Simulation summary

When SnGe$_{4}$Si in C2 is calculated with DFT (LDA) (remark: doubtful: it includes the strain energy of another functional's geometry), the heat of formation is 0.1 eV atom⁻¹. When Sn$_{3}$GeSi$_{3}$ in Cm is calculated with DFT-r2SCAN, the heat of formation is 0.1 eV atom⁻¹. We ran PET-OMat-S (machine-learned potential) on SnPr$_{2}$Ge$_{2}$ in P4/mbm and found that its heat of formation is -0.8 eV atom⁻¹. When MnLiOS in P3m1 is calculated with DFT-PBEsol, the heat of formation is -1.2 eV atom⁻¹.